First-principles data

* SrIr2As2 (I4/mmm): r2SCAN field gradient Vzz (Ir) 5.12 ×10²¹ V/m², field gradient's asymmetry (Ir) 0.00
* BaCu2P4 (Fddd): HSE06 + SOC undoped Seebeck coefficient (300 K) 0 μV/K
* SrPdZnGa2 (I-4m2): r2SCAN elastic constant (C12) 22.1 GPa, elastic constant (C44) 13.7 GPa
* amorphous HfSiO4, Ni on Hf's site, mean over sites: HSE06 (remark: this method missed its lab check; a learned potential made the glass) vertical level above valence band (charge -2 to -1) 0.66 eV, vertical level below conduction band (charge -2 to -1) 5.29 eV, vertical level above valence band (charge -3 to -2) 3.73 eV, vertical level below conduction band (charge -3 to -2) 2.21 eV
* MgZn2N2 (P-3m1), O(N), in equilibrium with the host's decomposition products: r2SCAN with HSE06 band edges (remark: further charges may be stable) formation energy with Fermi level at valence band top (charge +1) 0.15 eV
* MgOs3B4 (Cmcm): r2SCAN + SOC (remark: The undoped crystal's own electrons and holes change the coefficient by 10 μV/K or more up to 10²¹ per cm³ at 300 K, up to 10²¹ at 600 K and up to 10²¹ at 900 K, and the second set's often at heavier doping and lower temperature too. Those values, of which some even have their sign reversed, hang on the overlap, and on giving electrons and holes the same relaxation time. r2SCAN can close a real gap. HSE06 gives these bands no gap) undoped Seebeck coefficient with scattering by density of states (300 K) -3 μV/K, undoped Seebeck coefficient with scattering by density of states (600 K) -6 μV/K, undoped Seebeck coefficient with scattering by density of states (900 K) -8 μV/K
* NiTiVS4 (Imma): r2SCAN + SOC magnetic anisotropy constant 0.12 MJ/m³, magnetic anisotropy energy 0.045 meV per magnetic atom
* Zr2V4Al3N3 (C2/c): r2SCAN energy above hull 4 meV/atom
* Mg4VPt5 (P4/mmm): r2SCAN + SOC orbital moments (spins along c, V) 0.010 μB, orbital moments (spins along a, V) 0.031 μB
* Ba2PdAuIn4 (Amm2), 197Au Mössbauer spectrum: r2SCAN quadrupole splitting (Au) 1.59 mm/s, field gradient Vzz (Au) 14.6 ×10²¹ V/m², field gradient's asymmetry (Au) 0.43
* ScNbO4 (Pnc2), N(O), Wyckoff position 4c at (0.34, 0.74, 0.57): r2SCAN with HSE06 band edges (remark: further charges may be stable) transition level above valence band (+3/-1) 1.88 eV, transition level below conduction band (+3/-1) 3.04 eV
* MoIr2Zn2 (Cmmm), 193Ir Mössbauer spectrum: r2SCAN quadrupole splitting (Ir) 2.20 mm/s, field gradient Vzz (Ir) 14.2 ×10²¹ V/m², field gradient's asymmetry (Ir) 0.23